Computed values

According to DFT (PBEsol), AgAlZr2O6 [Pmm2] (at 5 GPa) has a lattice constant a of 3.484 Å, a lattice constant b of 9.014 Å, a lattice constant c of 4.010 Å, a density of 5.449 g/cm³, a mean distance to the nearest neighbour of 1.971 Å and a mean distance from the Ag site to its 8 nearest neighbours of 2.558 Å.

At the HSE06@PBE level, tetragonal CdAs2 (cadmium arsenide) [I4122, no. 98] shows a calculated smallest direct gap of 1.417 eV.

According to r2SCAN meta-GGA, face-centered cubic Ta has a density of states within about 0.2 eV of the Fermi level of 1.105 states/eV per atom and a mean Fermi velocity of 5.829 10⁵ m/s.

According to DFT (PBE), tetragonal RuCo2NiSi8 (ruthenium cobalt nickel silicide) [P4/mmm, no. 123] (remark: doubtful: it includes the strain energy of another functional's geometry) has an energy of formation of -0.3 eV/atom.

According to DFT (PBEsol), trigonal Ta2NbP3 (tantalum niobium phosphide) [P3m1, no. 156] has a volume of 19 Å³/atom.

According to DFT-LDA, Pt2Mo-type VNi2 [Immm, no. 71] has a density of states within about 0.2 eV of the Fermi level of 0.817 states/eV per atom and a mean Fermi velocity of 3.664 10⁵ m/s.

According to r2SCAN meta-GGA, Pt4GeSi3 [Pm] (-2.4% biaxial strain in the (100) plane) has a volume of 15 Å³/atom.

At the DFT (PBE) level, cubic intermetallic TmYAg2 [Fm-3m, no. 225] (under biaxial strain of +1.5% in the (111) plane, other dimensions fixed) shows a calculated band gap of 0.0 eV.